Simulation summary

When Cu2Ga2S3Se in Pc, #7 is calculated with PBE (remark: doubtful: it includes the strain energy of another functional's geometry), the energy relative to the C2 order with 50% unlike pairs is 0.835 meV/atom.